DFT results

Formula; Space group; Theory; Result
KLi4CuO2Se; P4/mmm, #123; DFT (PBEsol); "elastic tensor component C13 15.51 GPa; elastic tensor component C33 132.4 GPa; elastic tensor component C44 10.47 GPa; Poisson's ratio (Voigt–Reuss–Hill average) 0.308"
Bi2ScAlO6; R-3, #148; DFT (PBEsol); "elastic tensor component C13 53.28 GPa; elastic tensor component C33 221.4 GPa; elastic tensor component C44 66.22 GPa; Poisson's ratio (Voigt–Reuss–Hill average) 0.244; polycrystalline longitudinal sound velocity 5.336 km s⁻¹; vt (polycrystal) 3.104 km s⁻¹"
AlGa4N5; I4/m, #87; DFT (PBEsol); "elastic tensor component C13 172.7 GPa; elastic tensor component C33 373.3 GPa; elastic tensor component C44 230.8 GPa; Poisson's ratio (Voigt–Reuss–Hill average) 0.220; polycrystalline longitudinal sound velocity 8.201 km s⁻¹; vt (polycrystal) 4.912 km s⁻¹"
MgLuNO; P4/mmm; DFT (PBEsol); "elastic tensor component C13 88.36 GPa; elastic tensor component C33 373.4 GPa; elastic tensor component C44 132.2 GPa; Poisson's ratio (Voigt–Reuss–Hill average) 0.190; polycrystalline longitudinal sound velocity 6.494 km s⁻¹; vt (polycrystal) 4.016 km s⁻¹"
LiAgGa2Te4; I-4, #82; DFT (PBEsol); "elastic tensor component C13 31.84 GPa; elastic tensor component C33 50.47 GPa; elastic tensor component C44 20.31 GPa; Poisson's ratio (Voigt–Reuss–Hill average) 0.323; polycrystalline longitudinal sound velocity 3.286 km s⁻¹; vt (polycrystal) 1.679 km s⁻¹"
TiNbAl2; P4/mmm; DFT (PBEsol); "elastic tensor component C13 111.7 GPa; elastic tensor component C33 186.9 GPa; elastic tensor component C44 122.7 GPa; directionally averaged bare plasma frequency 5.116 eV; in-plane Drude plasma frequency 4.869 eV; Drude plasma frequency for light polarized along c 5.579 eV"
TiPtAuAg; I-4m2, #119; DFT (PBEsol); "elastic tensor component C13 167.8 GPa; elastic tensor component C33 265.6 GPa; elastic tensor component C44 87.09 GPa; directionally averaged bare plasma frequency 2.264 eV; in-plane Drude plasma frequency 2.603 eV; Drude plasma frequency for light polarized along c 1.351 eV"
InAl3As2Sb2; R3m, #160; DFT (LDA); "elastic tensor component C13 32.43 GPa; elastic tensor component C33 118.0 GPa; elastic tensor component C44 29.30 GPa; Poisson's ratio (Voigt–Reuss–Hill average) 0.268; empirically estimated Vickers hardness 5.003 GPa; polycrystalline longitudinal sound velocity 4.774 km s⁻¹"
NbCu; P4/mmm, #123; DFT (PBEsol); "elastic tensor component C13 146.9 GPa; elastic tensor component C33 261.4 GPa; elastic tensor component C44 115.5 GPa; Poisson's ratio (Voigt–Reuss–Hill average) 0.352; polycrystalline longitudinal sound velocity 5.418 km s⁻¹; vt (polycrystal) 2.589 km s⁻¹"
BaSnWO6; P312, #149; DFT (PBEsol); "elastic tensor component C13 48.90 GPa; elastic tensor component C33 87.74 GPa; elastic tensor component C44 30.01 GPa; Poisson's ratio (Voigt–Reuss–Hill average) 0.324; polycrystalline longitudinal sound velocity 4.592 km s⁻¹; vt (polycrystal) 2.342 km s⁻¹"
CuHg2AlTe4; I-42m, #121; DFT (LDA); "elastic tensor component C13 52.62 GPa; elastic tensor component C33 76.62 GPa; elastic tensor component C44 23.52 GPa; Poisson's ratio (Voigt–Reuss–Hill average) 0.359; polycrystalline longitudinal sound velocity 3.496 km s⁻¹; vt (polycrystal) 1.641 km s⁻¹"
ScPtGa; P-6m2, #187; DFT (PBEsol); "elastic tensor component C13 84.72 GPa; elastic tensor component C33 121.4 GPa; elastic tensor component C44 44.36 GPa; directionally averaged bare plasma frequency 4.740 eV; in-plane Drude plasma frequency 3.704 eV; Drude plasma frequency for light polarized along c 6.323 eV"
TaTiWMo; P4mm, #99; DFT (PBEsol); "elastic tensor component C13 174.3 GPa; elastic tensor component C33 311.4 GPa; elastic tensor component C44 34.44 GPa; directionally averaged bare plasma frequency 7.682 eV; in-plane Drude plasma frequency 7.652 eV; Drude plasma frequency for light polarized along c 7.741 eV"
EuZn2GaSi; I4mm; hybrid DFT (HSE06); "elastic tensor component C13 33.15 GPa; elastic tensor component C33 142.1 GPa; elastic tensor component C44 65.03 GPa; highest spin moment of any atom 6.959 μ_B; Poisson's ratio (Voigt–Reuss–Hill average) 0.168; polycrystalline longitudinal sound velocity 4.584 km s⁻¹"
RbLiMgSe2; I-4m2; DFT (PBEsol); "elastic tensor component C13 14.31 GPa; elastic tensor component C33 42.18 GPa; elastic tensor component C44 8.51 GPa; Poisson's ratio (Voigt–Reuss–Hill average) 0.271; polycrystalline longitudinal sound velocity 3.514 km s⁻¹; vt (polycrystal) 1.969 km s⁻¹"
InGa2AlO6; R-3, #148; DFT (PBEsol); "elastic tensor component C13 79.91 GPa; elastic tensor component C33 264.6 GPa; elastic tensor component C44 66.20 GPa; Poisson's ratio (Voigt–Reuss–Hill average) 0.278; polycrystalline longitudinal sound velocity 7.106 km s⁻¹; vt (polycrystal) 3.941 km s⁻¹"
CsRbNa2Se2; P4mm; DFT (PBEsol); "elastic tensor component C13 15.80 GPa; elastic tensor component C33 30.14 GPa; elastic tensor component C44 8.50 GPa; Poisson's ratio (Voigt–Reuss–Hill average) 0.286; polycrystalline longitudinal sound velocity 3.028 km s⁻¹; vt (polycrystal) 1.657 km s⁻¹"
NaCu3SSe; P3m1; hybrid DFT (HSE06); "elastic tensor component C13 10.98 GPa; elastic tensor component C33 21.69 GPa; elastic tensor component C44 6.13 GPa; Poisson's ratio (Voigt–Reuss–Hill average) 0.363; polycrystalline longitudinal sound velocity 2.571 km s⁻¹; vt (polycrystal) 1.193 km s⁻¹"
ZrSi2O6; P-31m, #162; DFT (r2SCAN); "elastic tensor component C13 162.4 GPa; elastic tensor component C33 406.0 GPa; elastic tensor component C44 161.0 GPa; Poisson's ratio (Voigt–Reuss–Hill average) 0.262; polycrystalline longitudinal sound velocity 9.946 km s⁻¹; vt (polycrystal) 5.652 km s⁻¹"
RuAu; P4/nmm, #129; DFT (PBEsol); "elastic tensor component C13 169.6 GPa; elastic tensor component C33 278.4 GPa; elastic tensor component C44 64.89 GPa; Poisson's ratio (Voigt–Reuss–Hill average) 0.340; polycrystalline longitudinal sound velocity 4.496 km s⁻¹; vt (polycrystal) 2.212 km s⁻¹"
K2ZrH6; P-62m, #189; DFT (PBEsol); "elastic tensor component C13 12.28 GPa; elastic tensor component C33 118.6 GPa; elastic tensor component C44 17.86 GPa; Poisson's ratio (Voigt–Reuss–Hill average) 0.242; polycrystalline longitudinal sound velocity 5.191 km s⁻¹; vt (polycrystal) 3.030 km s⁻¹"
InAl6P7; R3m, #160; DFT (PBEsol); "elastic tensor component C13 45.89 GPa; elastic tensor component C33 160.3 GPa; elastic tensor component C44 37.90 GPa; Poisson's ratio (Voigt–Reuss–Hill average) 0.280; empirically estimated Vickers hardness 6.519 GPa; polycrystalline longitudinal sound velocity 7.135 km s⁻¹"
Cu2WBr6; R-3, #148; r²SCAN+rVV10; "elastic tensor component C13 8.60 GPa; elastic tensor component C33 33.95 GPa; elastic tensor component C44 6.83 GPa; highest spin moment of any atom 1.611 μ_B; Poisson's ratio (Voigt–Reuss–Hill average) 0.311"
Ba2SrCa; P4mm; DFT (PBEsol); "elastic tensor component C13 9.61 GPa; elastic tensor component C33 15.88 GPa; elastic tensor component C44 12.11 GPa; directionally averaged bare plasma frequency 1.755 eV; in-plane Drude plasma frequency 1.692 eV; direction-averaged ρλ 44.54 10⁻¹⁶ Ω m²"
KLaIn2I6; R3, #146; DFT (PBEsol); "elastic tensor component C13 9.11 GPa; elastic tensor component C33 10.81 GPa; elastic tensor component C44 3.74 GPa; Poisson's ratio (Voigt–Reuss–Hill average) 0.404; polycrystalline longitudinal sound velocity 1.836 km s⁻¹; vt (polycrystal) 0.736 km s⁻¹"
NaTaO2; P63/mmc, #194; DFT (PBEsol); "elastic tensor component C13 57.38 GPa; elastic tensor component C33 258.9 GPa; elastic tensor component C44 79.80 GPa; Poisson's ratio (Voigt–Reuss–Hill average) 0.220; polycrystalline longitudinal sound velocity 5.898 km s⁻¹; vt (polycrystal) 3.533 km s⁻¹"
In4Al2As3P3; P3m1, #156; DFT (PBEsol); "elastic tensor component C13 35.37 GPa; elastic tensor component C33 133.9 GPa; elastic tensor component C44 26.16 GPa; Poisson's ratio (Voigt–Reuss–Hill average) 0.291; empirically estimated Vickers hardness 4.867 GPa; polycrystalline longitudinal sound velocity 4.869 km s⁻¹"
FrKAg2Te2; P-3m1, #164; DFT (PBEsol); "elastic tensor component C13 11.61 GPa; elastic tensor component C33 27.42 GPa; elastic tensor component C44 11.99 GPa; Poisson's ratio (Voigt–Reuss–Hill average) 0.262; polycrystalline longitudinal sound velocity 2.817 km s⁻¹; vt (polycrystal) 1.601 km s⁻¹"
Al3PAsSb; P3m1, #156; DFT (LDA); "elastic tensor component C13 38.39 GPa; elastic tensor component C33 141.3 GPa; elastic tensor component C44 32.97 GPa; Poisson's ratio (Voigt–Reuss–Hill average) 0.273; empirically estimated Vickers hardness 5.759 GPa; polycrystalline longitudinal sound velocity 5.790 km s⁻¹"
SrLa2S2H4; I4/mmm; SOGGA; "elastic tensor component C13 39.40 GPa; elastic tensor component C33 87.53 GPa; elastic tensor component C44 44.22 GPa; Poisson's ratio (Voigt–Reuss–Hill average) 0.229; polycrystalline longitudinal sound velocity 5.180 km s⁻¹; vt (polycrystal) 3.072 km s⁻¹"
LaLu2Cu; P4mm, #99; DFT (LDA); "elastic tensor component C13 44.41 GPa; elastic tensor component C33 72.08 GPa; elastic tensor component C44 30.43 GPa; Poisson's ratio (Voigt–Reuss–Hill average) 0.302; polycrystalline longitudinal sound velocity 3.047 km s⁻¹; vt (polycrystal) 1.622 km s⁻¹"
LiIrS2; P3m1, #156; DFT (PBEsol); "elastic tensor component C13 46.10 GPa; elastic tensor component C33 80.25 GPa; elastic tensor component C44 4.69 GPa; Poisson's ratio (Voigt–Reuss–Hill average) 0.378"